DFT results

PBEsol run on In-Zn-Al compound InZn4Al2 (#12) finished: average In-site bond length (20 nearest neighbors) = 3.290 Å
HSE06 run on InCu3S2 (C2/m) finished: average In-site bond length (20 nearest neighbors) = 3.662 Å